Calculated properties

rev-vdW-DF2 predicts that Ru(acac)2(CO)2 adsorbed on Ru(0001) precovered with 13.2 Al per nm² (1.59 nm² cell, acac: acetylacetonate) (remark: this method missed its lab check on clean surfaces; the surface itself rearranges; the search may have missed a lower arrangement of the layer) has an adsorption energy (negative if bound) of -3.44 eV.

DFT-PBEsol predicts that a lone Co atom adsorbed on Pt(111) with both in-plane lattice constants expanded by 1.5% has a distance to the nearest Pt atom (at its lowest site) of 2.34 Å, a height above the clean surface's outermost atom (at its lowest site) of 1.55 Å, a Bader charge (at its lowest site) of 0.49 e, a magnitude of its Hirshfeld spin moment (at its lowest site) of 2.16 μB and an energy in the hcp hollow less that in the fcc hollow of 0.036 eV.

r²SCAN+rVV10 + harmonic transition-state theory on rescaled rev-vdW-DF2 geometries and vibrations gives migration of atomic fluorine into the Rh(211) stepped surface (4 F adatoms per cell (5.6 per nm²), the least tightly bound one going from its lowest-energy adsorbed state to its lowest-energy absorbed state up to 2.15 Å deep, the rest staying on the surface) (remark: not checked against measurements; the slab may have a lower magnetic state; the saddle leads to a state with a displaced host atom) a log10 of the rate constant in s⁻¹ (200 °C) of -34.2, a log10 of the rate constant in s⁻¹ (300 °C) of -26.1 and a log10 of the rate constant in s⁻¹ (400 °C) of -20.4.

RPBE on r²SCAN geometries predicts that Li migration by the interstitial mechanism in TiSi2 (Cmcm) (axes a < c < b) (remark: not checked against measurements) has a migration barrier (within the (010) plane) of 2.03 eV, a migration barrier (in all three dimensions) of 2.76 eV and a solution energy at the highest saddle (against bulk Li) of 3.98 eV.

r²SCAN+rVV10 predicts that the band of the symmetric C-H stretch of CH3 bonded to Si (2 modes per cell) at the reacting site after the step O-H* + SiMe3(OEt) → O-SiMe2(OEt)* + CH4 on alpha-cristobalite SiO2 (101) surface carrying 4.9 × 10¹⁴ single silanols/cm² (simulation cell of 1.6 nm²) (remark: such values missed their lab check in r2SCAN+rVV10; the product may have lower forms) has a harmonic wavenumber (intensity-weighted mean) of 3016 cm-1, an anharmonic wavenumber (Morse estimate) of 2889 cm-1 and a harmonic wavenumber with D in place of H of 2167 cm-1.

r²SCAN on HSE06 geometries predicts that Sc_Mg-V_Mg in B1 MgO (charge +1, spin 1, about C2v symmetry, nucleus: O with 5 Mg at 2.04 to 2.08 Å, 3.04 Å from the atom with the most spin, mean of 2 alike) (remark: HSE06, which gave the structure, may spread the hole too far; in a test radical the isotropic part was over 25% off the all-electron value) has an isotropic ¹⁷O hyperfine coupling a of -10.3 MHz and an axial ¹⁷O hyperfine coupling b (A∥ = a + 2b) of -11.4 MHz.

DD-PBE0 on HSE06 geometries predicts that N_O-Y_Hf in monoclinic HfO2 (charge -1, spin 1/2, on the O site with 4 Hf at a mean 2.20 Å, about C1 symmetry, nucleus: Hf with 6 O at 2.06 to 2.24 Å and 1 N at 2.22 Å, 2.22 Å from the atom with the most spin) (remark: this charge is never the stable one) has a net spin on the atom (in its Voronoi cell) of -0.007 electrons.

r²SCAN+rVV10 gives wurtzite AlN co-doped with Mg (16.7% of cation sites) and Hf (16.7% of cation sites) ((0001) epitaxial film, biaxial strain of +2%, alloy modelled by one Al32Mg8Hf8N48 SQS, spatially uniform P reversal passing through hexagonal BN-like layers) (remark: not checked against measurements) a switching barrier of 135.0 meV per formula unit, an energy of the reversed state relative to the start, with the dopants left in place of -6.1 meV per formula unit and a spontaneous polarization (half the charge switched along c) of 102.9 μC/cm².

r²SCAN ΔSCF gives Al on Ge's site next to interstitial H in alpha-quartz GeO2 (P3121) (charge 0, atom: O with 1 Ge at 1.71 Å and 1 Al at 1.73 Å, 1.7 Å from the defect) (remark: such values missed their lab check) a core-level O 1s binding-energy shift (relative to the perfect crystal) of -0.84 eV, an initial-state part of the O 1s shift (relative to the perfect crystal) of -1.10 eV and a final-state (screening) part of the O 1s shift (relative to the perfect crystal) of 0.26 eV.

r²SCAN+rVV10 gives an isolated Re adatom on a 1T-HfS2 monolayer (remark: may depend on the cell and k-mesh) a distance to the nearest S atom (at its lowest site) of 2.28 Å, a height above the clean surface's outermost atom (at its lowest site) of 0.59 Å, a Bader charge (at its lowest site) of 0.37 e and a magnitude of its Hirshfeld spin moment (at its lowest site) of 0.78 μB.

r²SCAN + T-matrix gives Ga_In in zinc-blende InAs (F-43m, #216) (uncharged) (remark: not checked against measurements; the host's gap nearly or wholly closes in this functional) a lowest resonant phonon-scattering frequency (sharp or broad, from the scattering phase shifts) of 2.4 THz.

rev-vdW-DF2 gives the saddle point for F migration into the Si-terminated (011) surface of PtSi (b<a<c, 1.3 F/nm², between the preferred site no deeper than 2.37 Å and the preferred site at 2.37–4.73 Å depth) a vibrational frequency of F in the fixed host (lower of two modes across the path) of 172 cm⁻¹ and a vibrational frequency of F in the fixed host (higher of two modes across the path) of 575 cm⁻¹.

LAK on r²SCAN geometries gives silicon-doped AlP (F-43m) with a dopant concentration of 3.8×10²⁰ atoms/cm³ (1.56% of the aluminum replaced) (periodic charge-neutral doping, pristine r2SCAN lattice constants, SOC not included) (remark: the same calculation in HSE06 missed its lab check) an optical effective mass (undoped host with as many electrons in rigid bands) of 0.419 m_e and a unscreened plasma energy (undoped host with as many electrons in rigid bands) of 1.12 eV.

RPBE on r²SCAN geometries gives Ag_i diffusion in W (Pm-3n, #223) (remark: the same calculation in r2SCAN missed its lab check) an energy of the highest saddle above the substitutional guest of 7.44 eV.

DFT-HSE06 gives O interstitial near the amorphous Al2O3/amorphous In3GaZn2O8 interface (depth 7.3 Å in a-In3GaZn2O8 from interface 2, q = +2: 1 In, 1 O and 1 Zn neighbours, q = -2: 2 In and 2 Zn neighbours) (remark: one site in one model; not converged with the cell's size; this method missed its lab check) an effective correlation energy U (charge +1) of -0.04 eV.

transition-state theory on RPBE//r²SCAN+rVV10 predicts that the reaction Ge2H6(g) → Ge2H5* + H* (dissociative adsorption) at two top atoms that face each other across a trough (bare Si and bare Si) on otherwise H-passivated Si(110) surface (surface supercell of 1.25 nm²) (remark: r2SCAN+rVV10 missed its lab check on barriers; a barrierless path may exist) has a log10 of the rate of crossing the barrier in s⁻¹ (from the gas at 1 Torr, per free site, 400 °C) of -1.1, a log10 of the rate of crossing the barrier in s⁻¹ (from the gas at 1 Torr, per free site, 600 °C) of -0.5, a log10 of the rate of crossing the barrier in s⁻¹ (from the gas at 1 Torr, per free site, 800 °C) of -0.1 and a log10 of the rate of crossing the barrier in s⁻¹ (from the gas at 1 Torr, per free site, 1000 °C) of 0.3.

ωB97X-D3(BJ) predicts that gaseous Y(NH2)(NMe2)2⁺ (doublet, cation of: amidobis(dimethylamido)yttrium) has a Hirshfeld charge on the Y atom of 0.97 e, a Hirshfeld charge on the amido ligand of -0.22 e, a least positive Hirshfeld charge on one dimethylamido ligand of -0.10 e, a most positive Hirshfeld charge on one dimethylamido ligand of 0.35 e, a Hirshfeld spin population on the Y atom of 0.01 and a Hirshfeld spin population on the amido ligand of 0.00.

DFT-r2SCAN predicts that a Si dangling bond back-bonded to three Si atoms near the HfO2/Si(001) interface (0.7 Å into the Si from interface 2, the lower (001) face of Si against HfO2, total charge 0, reaction: Si• + HF → Si-F + H) (remark: one path at one site in one model; a carrier stays in the bands, so the reacting atoms have another charge; not checked against measurements) has a reaction energy from separated reactants to separated products of -0.16 eV.

HSE06 ΔSCF on r²SCAN geometries predicts that an O atom (of a hydroxyl; neighbours Ga at 1.89 Å (which has 5 O), Zn at 1.95 Å (4 O); H at 0.968 Å; 0.97 Å from the defect) at interstitial H (charge +1; as a hydroxyl; nearest metals Zn at 2.4 Å, Ga at 2.4 Å, Ga at 2.6 Å, Zn at 2.6 Å and Ga at 2.8 Å) in amorphous Ga-Zn-O with Ga:Zn = 2:1 (remark: a learned potential made the glass; includes a lasting rearrangement of the glass; without the cell's charged background, about 0.2 eV higher per unit of positive charge) has a core-level O 1s binding-energy shift (relative to its element's mean in the defect-free film) of 0.95 eV.

PBEsol ΔSCF on r²SCAN+rVV10 geometries gives a Cl atom (bonded to Ta, and to Ru of the surface; one of 4 alike) of intact adsorbed TaCl5 on clean (110) surface of RuAl (coverage = 1.00/nm2) (remark: not checked against measurements; at best metastable, as a reacted form is lower) a core-level Cl 2p3/2 binding-energy shift (relative to Cl bonded to Ta in gaseous TaCl5, a mean over 5 such atoms, after adding the adsorbate-free surface's work function) of -2.31 eV.

DFT-r2SCAN gives an O atom (bonded to 1 Ga and 3 Zn at 1.87 to 2.18 Å) in amorphous phase of In-Ga-Zn-O with 2:1:2 cation stoichiometry (quenched structure 7, no defects) (remark: such values missed their lab check; a learned potential made the glass) a quadrupole coupling C_Q of ¹⁷O of 3.41 MHz and a field-gradient asymmetry η of 0.66.

r²SCAN molecular dynamics gives the C primary knock-on atom (PKA) in SiC (P63mc, #186) (one simulation of a 67.5 eV primary knock-on atom with 4 bonds to Si on one of the crystallographically distinct 4H sites, supercell of 192 atoms at 0 K, launched in the [0.01 0.04 -0.05 1] direction, 69° from head-on to a bonded atom, along a line missing the silicon atom 3.1 Å ahead by 0.1 Å) a kinetic energy of the struck atom (at 269.81 fs) of 0.93 eV, a kinetic energy of the struck atom (at 405.25 fs) of 1.61 eV and a kinetic energy of the struck atom (at 609.22 fs) of 0.18 eV.

DFT-PBEsol gives the Σ9 (221) symmetric tilt grain boundary about the [1-10] axis in fcc Cu (cutoff 450 eV, 80-site bicrystal, shortest transverse dimension 5.1 Å, GBs spaced 12 Å, strained in tension along the normal at 0 K with transverse lattice vectors frozen) (remark: not checked against measurements; usually a few % past an instability) an ideal tensile strength (the highest normal stress) of 16.6 GPa.

DD-PBE0 on HSE06 geometries predicts that Hf_Al-Li_Al in 2H-AlN (charge 0, spin 1/2, about C1 symmetry, nucleus: Li with 4 N at 1.92 to 2.26 Å, part of the defect, 2.26 Å from the atom with the most spin) has an isotropic ⁷Li hyperfine coupling a of -2.46 MHz, an axial ⁷Li hyperfine coupling b (A∥ = a + 2b) of 3.43 MHz, a quadrupole coupling eQVzz/h of ⁷Li of -0.31 MHz and a net spin on the atom (in its Voronoi cell) of 0.033 electrons.